When Na<sub>3</sub>NiO<sub>2</sub> [P4<sub>2</sub>/mnm] is calculated with r2SCAN meta-GGA, the max. atomic spin moment m<sub>s</sub> is 0.858 μ_B.